Ni2Zn3Ge (Fd-3m): theory against experiment

Density. In the lab it is 7.96 g/cm³ (Ni2SiZn3 type, X-ray density, X-ray diffraction). Calculations give 8.25 g/cm³ with r²SCAN, 8.34 g/cm³ with r2SCAN+rVV10 and 8.38 g/cm³ with revTPSS.

Lattice constant a. Experiment gives 10.881 Å (Ni2SiZn3 type, X-ray diffraction). Calculations give 10.89 Å with GGA-PBE and 10.76 Å with r²SCAN.